DFT results

Compound; Space group; Theory; Mixing energy relative to AlGaO3 and ScGaO3 in the R-3 structure [meV atom⁻¹]
scandium aluminum gallium oxide Sc3AlGa4O12; R3; PBEsol; 17.84